First-principles data

Crystal & Space group & Case & Functional & Result \\
\hline
W$_{4}$MnSi$_{3}$ & I4/mcm & - & r2SCAN meta-GGA & energy of formation -0.2 eV/atom \\
LaSnTaO$_{6}$ & P$\bar{1}$ & spin-restricted & r²SCAN+rVV10 & density 7.55 g/cm³; cohesive energy 6.69 eV/atom \\
BaMo$_{2}$O$_{4}$ & Fd$\bar{3}$m & - & r²SCAN+U & net moment 0.0 μB/atom \\
Fe$_{3}$V$_{2}$O$_{8}$ & Cmc2$_{1}$ & - & r²SCAN+U & bulk modulus 156 GPa \\
Ti$_{2}$Mn$_{3}$Si & P6$_{3}$/mmc & - & GGA-PBEsol & volume 12 Å³/atom \\
Ba3RuO5 & Pnma & - & r2SCAN meta-GGA & largest atomic moment 1.88 μB; magnetisation 0.00 T; lead of parallel spins over the best other order -27 meV per magnetic atom \\
AgPtAuO$_{2}$ & P3m1 & - & r2SCAN meta-GGA & energy of formation -0.2 eV/atom \\
La3AgO5 & I4132 & - & r2SCAN meta-GGA & density 5.84 g/cm³; energy above competing phases 102 meV/atom; cohesive energy 6.21 eV/atom \\
(010)-oriented orthorhombic TmB12C2 surface & Immm, no. 71 & - & r2SCAN meta-GGA & surface energy 1.8 J/m2 \\
PdV$_{2}$S$_{4}$ & C2/m & - & r2SCAN meta-GGA & shear modulus 33 GPa; Young's modulus 89 GPa \\
Sc$_{2}$FeNi$_{4}$AlB$_{2}$ & P4/mbm & - & a learned potential, on a structure that the potential relaxed and DFT didn't & volume by a learned potential, on a structure that it relaxed and DFT didn't 11.47 Å³ per atom; formation energy by a learned potential, on a structure that it relaxed and DFT didn't -0.554 eV per atom; energy above rivals by a learned potential, on a structure that it relaxed and DFT didn't 35 meV per atom \\
Ni4Pd13Sn3 & Imma & - & r2SCAN meta-GGA & bulk modulus 167 GPa \\